Q: What does r2SCAN+D3(BJ) give for In2BaO4 [I4/mmm] (keeping the SrIn2O4 lattice)?
A: The electron band mass is 0.31 m_0.